Computed values

Calculations on Be<sub>2</sub>HgZnSe<sub>4</sub> (Cm, No. 8) with SevenNet-l3i5 (machine-learned potential) yield a volume of 22.2 Å³/atom.

With revPBE0+SOC, we obtain for Pb<sub>7</sub>STe<sub>6</sub> (R-3m, No. 166) a calculated band gap of 0.73 eV.

Calculations on RbKLi<sub>2</sub>Se<sub>2</sub> (P4mm, No. 99) with PET-OMat-S+D3(BJ) (machine-learned potential) yield a bulk modulus of 26 GPa.

Calculations on TiNiGe (P-6m2) with r2SCAN yield an energy of formation of -0.60 eV/atom.

With PBEsol, we obtain for NaAgCdSiTe<sub>4</sub> (I-4, No. 82) (remark: doubtful) a mean electronic relative permittivity of 8.369 and a long-wavelength refractive index (mean over directions) of 2.893.

With SevenNet-l3i5 (machine-learned potential), we obtain for ZrOsGa (P-62m, No. 189) an elastic constant C44 of 38.16 GPa, a Poisson's ratio (Hill average) of 0.418, a longitudinal speed of sound in a polycrystal of 4.397 km/s, a transverse speed of sound in a polycrystal of 1.654 km/s and an elastic Debye temperature of 218.6 K.

Calculations on CsLiTe (P4/nmm, No. 129) with LDA yield a bulk modulus of 21 GPa.

With HSE06, we obtain for LaPd2 (Fd-3m) a density of states within about 0.2 eV of the Fermi level of 0.294 states/eV per atom.